Computed values

gas-phase reaction Al(MeCp) → Al + MeCp / ωB97M-V//PBE0-D3(BJ) (remark: not checked against measurements) / reaction enthalpy at 298 K 392.5 kJ/mol
gaseous SiH2(py), name: dihydrido(pyridine)silicon / ωB97M-V//ωB97X-D3(BJ) / ΔE_relax (cation, neutral geometry → cation geometry) -0.56 eV / ΔE_relax (anion, neutral geometry → anion geometry) -0.27 eV
the gas-phase reaction Hf(NHtBu)(NMe2)3 → Hf(NMe2)3 + NHtBu / PBE0-D3(BJ) (remark: not checked against measurements) / bond dissociation enthalpy at 298 K 407.7 kJ/mol / ΔS of reaction at T = 298 K and p = 1 bar 193 J/(mol K)
ion-pair production in the gas phase (e + TaCl4(O2CH) → TaCl3(O2CH)⁺ + Cl⁻ + e) / r2SCAN-D4//ωB97X-D3(BJ) (remark: not checked against measurements) / 0 K thermochemical threshold energy 7.33 eV
Hf(OMe)4 adsorbed on bare Cu(111), molecular adsorption, coverage 1.14 nm⁻² / r2SCAN+rVV10 / E_def(surface) 0.14 eV / adsorbate deformation energy 1.27 eV / interaction energy between the deformed adsorbate and the deformed surface -2.80 eV / E_ads,nl (nonlocal dispersion part of the adsorption energy) -0.81 eV
OH⁻ formation from WO2(OH) by gas-phase DEA with loss of neutral WO2 / ωB97M-V//ωB97X-D3(BJ) (remark: not checked against measurements; spin-contaminated) / 0 K thermochemical threshold energy 3.62 eV
loss of one H atom from adsorbed N(CH3)3 to the Mo(110) surface, leaving CH3N(CH2)CH3* and H* / harmonic transition-state theory on r2SCAN+rVV10//rev-vdW-DF2 (remark: the same calculation in rev-vdW-DF2 missed its lab check on barriers) / log10 kf(200 °C) in s⁻¹ 7.6 / log10 kf(300 °C) in s⁻¹ 8.4 / log10 kf(400 °C) in s⁻¹ 9.1 / log10 of the reverse rate coefficient in s⁻¹ per surface site at 300 °C, for unit coverages of the reacting species 0.2 / log10 of the reaction probability per gas-surface collision at 300 °C 0.0
the gas-phase dissociative ionization e⁻ + RhCp(CO)(PMe3) → Rh(CO)(PMe3)⁺ + Cp + 2 e⁻ / PBE0-D3(BJ)//ωB97X-D3(BJ) (remark: not checked against measurements) / 0 K thermochemical threshold energy 9.72 eV
Si dangling bond (backed by two N and one O) with added Cl near the interface of Si4O5N2 on Si(001), in the amorphous Si4O5N2, 1.9 Å away from interface 1 / HISS (remark: one site in one model; the site was built around H, so may be tight; a lower structure may be missing; not checked against measurements) / energy gain on capture of a free Cl atom (positive if bound) without change of the charge state 0 4.41 eV / dissociation energy to release a free Cl atom with the Fermi level at the VBM of Si (positive if bound) 3.12 eV / Eb vs. free Cl atom (EF at Si midgap, positive if bound) 3.82 eV / dissociation energy to release a free Cl atom with the Fermi level at the CBM of Si (positive if bound) 4.41 eV
NH3* + Cl* → NH2* + HCl* on Al-terminated θ-CuAl2(001) / RPBE//rev-vdW-DF2 (remark: a lower minimum lies just before the saddle) / E_act vs. separately adsorbed reactants 1.65 eV
a-InGaZnO4 with OH coverage of 6.9 nm⁻², Cl atom (bonded to Ga of the surface) of reacted SiHCl3 (split into Cl2HSi (on O) and Cl (on Ga)), coverage 0.86 × 10¹⁴ cm⁻² / r2SCAN ΔSCF on r2SCAN+rVV10 geometries (remark: not checked against measurements; one small patch, and a learned potential made the glass; the surface is metastable, as it has a lower form; other products may be lower) / Cl 2p3/2 XPS chemical shift referenced to the Cl atom bonded to Si in the free SiHCl3 molecule -3.08 eV / initial-state part of BE(Cl 2p3/2) − BE(2p3/2 of Si-bonded Cl in SiHCl3 gas) -1.78 eV / final-state relaxation contribution to the Cl 2p3/2 chemical shift from chlorine bonded to silicon in the free SiHCl3 molecule -1.30 eV
aqueous-phase reaction of In(OH)2(OInF2(H2O))(H2O) with HCl to give InF2Cl(H2O) and In(OH)3(H2O), 1 M in pure H2O, no dissociation, no explicit solvent waters / PBE0-D3(BJ)/SMD//B3LYP-D4 (remark: checked against only a few measurements) / ΔG_rxn at 25 °C -39.9 kJ/mol
pre-reaction complex of the gas-phase protolysis SiHCl3 + HN(CH3)2 → SiHCl2N(CH3)2 + HCl, singlet spin state / ωB97X-D3(BJ) / S − S(separated reactants) at 298 K and 1 bar -165.1 J/(mol K) / net Hirshfeld charge on the first reactant moiety -0.25 e
amorphous In-Ga-Zn oxide (In:Ga:Zn = 2:3:1), Ga atom (bonded to 4 O; 3.46 Å from the defect) at an O vacancy (charge +2; the missing O was bonded to 1 In, 2 Ga and 1 Zn; nearest metals Ga at 1.9 Å, Ga at 2.2 Å, Zn at 2.3 Å, In at 2.7 Å and Ga at 3.0 Å) / HSE06 on r2SCAN geometries (remark: such values missed their lab check; a learned potential made the glass) / ⁷¹Ga C_Q -11.7 MHz
monoclinic (P21/c) HfO2 with Yb on 18.8% of the cation sites and compensating vacancies on 4.69% of the O sites, stress-free, one quasi-random Hf26Yb6O61 cell / r2SCAN+rVV10 / monoclinic angle β 98.8 degrees / V per cation 35.04 Å3
dimolybdenum carbide (Mo2C) (#60), vacancy-assisted tungsten migration, substituting for Mo, with an Mo vacancy partner, cell setting a < c < b, rich conditions bounded by the elemental phases or by spontaneous vacancy formation, other compounds neglected / optB86b-vdW on r2SCAN geometries (remark: the same calculation in r2SCAN missed its lab check; diffusion in real samples may be far faster) / activation energy of diffusion with equilibrium vacancies, Mo-rich 5.43 eV / activation energy of diffusion with equilibrium vacancies, C-rich 5.15 eV
amorphous InGaZnO_x (In/Ga/Zn molar ratio 1/4/1), Ga atom (neighbours O at 1.81, 1.86 and 1.87 Å; H at 1.62 Å; nearest metal Ga at 2.95 Å; 1.62 Å from the defect) at an O vacancy holding two H (charge +1; as two H on metals; the missing O was bonded to 3 Ga and 1 Zn; nearest metals Ga at 1.8 Å, Ga at 2.0 Å, Ga at 2.4 Å, Zn at 2.5 Å and Ga at 3.5 Å) / LAK on r2SCAN geometries (remark: a learned potential made the glass; the structure isn't a minimum in HSE06; the isotropic part lacks core polarization; this form is never the stable one in HSE06) / isotropic average Tr(A)/3 of the ⁶⁹Ga hyperfine tensor 22.7 MHz / principal value of A(⁶⁹Ga) with the smallest magnitude 20.4 MHz / ⁶⁹Ga hyperfine coupling Ayy (intermediate-magnitude principal value) 21.0 MHz / principal ⁶⁹Ga HFCC (largest in magnitude) 26.7 MHz
cubic gallium antimonide, fluorine on the antimony site (FSb), neutral, off-site F, vacancy–interstitial-like, defect concentration 1×10²⁰ cm⁻³ / HSE06 (partly with r2SCAN force constants) + T-matrix and Boltzmann transport (remark: the same calculation in r2SCAN missed its lab check; from a small supercell, whose images affect the defect strongly) / relative reduction in κph (300 K) 67 % / extra thermal resistivity at T = 300 K 49 m K/kW
cyclo-CH(O)CHCHCHCH_ads at the Ni(111) surface / rev-vdW-DF2 / d(O_ads–Ni_surf), shortest 1.92 Å / d(C_ads–Ni_surf), shortest 1.99 Å / length of the O–C bond in the adsorbed state 1.44 Å / longest intra-adsorbate C-C bond length 1.53 Å
amorphous SiO2 with 4.1×10¹⁴ OH/cm², reaction Ru(tmm)(CO)3 → Ru(tmm)(CO)2* + CO (Ru(tmm)(CO)3 = tricarbonyl(trimethylenemethane)ruthenium) at a full inhibitor layer of butylphosphonic acid (bound by BuPO3H2 + OH* → PC4H10O3* + H2O; 3.4 per nm²), A = 1.45 nm², P = 10 Pa / transition-state theory on HSE06-D3(BJ)//r2SCAN+rVV10 (remark: not checked against measurements; from a constrained structure, not a true saddle; one patch of a glass that a learned potential made; the final products' energy is unknown; the slab has a lower form; with estimated vibrations) / log₁₀ of the net reaction rate per surface site (s⁻¹) at 150 °C, side reactions ignored -39.3 / log₁₀ of the net reaction rate per surface site (s⁻¹) at 250 °C, side reactions ignored -32.2 / log₁₀ of the net reaction rate per surface site (s⁻¹) at 350 °C, side reactions ignored -27.3
gas-phase reaction BEt3 + HF → BEt2F + C2H6 / r2SCAN-D4//PBE0-D3(BJ) (remark: not checked against measurements; the barrier from the reactants' complex may be much higher) / HTS − ΣH(separated reactants) at 298 K, one step 56.8 kJ/mol
decomposition of adsorbed Ir(acac)(CO)2 to adsorbed Ir(CO)2 and adsorbed acetylacetonate on the (111) surface of iridium, acac: acetylacetonate / rev-vdW-DF2 (remark: this method missed its lab check; a much lower path may exist; DFT didn't follow the whole path) / Ea from the adsorbed reactant 1.16 eV / apparent activation energy relative to the gas-phase reactant -1.83 eV
single Nb adatom on monolayer h-BN, non-reacted adsorption configuration / rev-vdW-DF2 (remark: the same calculation in r2SCAN+rVV10 missed its lab check; the program warned about an electronic state) / energy required to remove the adatom from the surface to vacuum as a free atom 1.05 eV
NH3* on Rh(111) with C5H5 preadsorbed at 1.3 nm⁻², slab cell with a surface area of 1.57 nm² / optB88-vdW//rev-vdW-DF2 (remark: the same calculation in rev-vdW-DF2 missed its lab check on clean surfaces; the clean surface's cell may differ in width) / weakening of adsorption relative to the clean surface (positive if weaker) 0.16 eV